## orthorhombic AuPSb2 [Pmm2]
r²SCAN results
V_zz(Au): 9.57 ×10²¹ V/m²
η_Q(Au): 0.05
magnitude of the Au quadrupole coupling constant: 127 MHz
position of the highest-frequency peak in the gold NQR spectrum: 63.3 MHz

## monoclinic AgAs2AuRb4 [C2/m]
r2SCAN+rVV10 results
V_zz(Au): -51.4 ×10²¹ V/m²
η_Q(Au): 0.10
magnitude of the Au quadrupole coupling constant: 679 MHz
position of the highest-frequency peak in the gold NQR spectrum: 340 MHz

## orthorhombic Cl3CrFTl2 [Cmmm]
r2SCAN+U+rVV10 results
V_zz(F): 11.1 ×10²¹ V/m²
η_Q(F): 0.11

## Ti2NbAu [P4/mmm]
r²SCAN results
V_zz(Au): -29.5 ×10²¹ V/m²
η_Q(Au): 0.00
magnitude of the Au quadrupole coupling constant: 390 MHz
position of the highest-frequency peak in the gold NQR spectrum: 195 MHz

## AuTc(PO4)2 [P-1]
r²SCAN results
V_zz(Au): -22.7 ×10²¹ V/m²
η_Q(Au): 0.60
magnitude of the Au quadrupole coupling constant: 300 MHz
position of the highest-frequency peak in the gold NQR spectrum: 159 MHz

## orthorhombic OsSc6Zn5 [Cmmm]
r²SCAN results
V_zz(Os): 2.41 ×10²¹ V/m²
η_Q(Os): 0.01
magnitude of the Os quadrupole coupling constant: 50.2 MHz
position of the highest-frequency peak in the osmium NQR spectrum: 25.1 MHz

## monoclinic Ag2RhSr8 [C2/m]
r2SCAN+rVV10 results
V_zz(Rh): -1.78 ×10²¹ V/m²
η_Q(Rh): 0.20
V_zz(Ag): 4.81 ×10²¹ V/m²
η_Q(Ag): 0.45

## monoclinic AuCuSe4 [P21/m]
r²SCAN results
V_zz(Au): 23.1 ×10²¹ V/m²
η_Q(Au): 0.12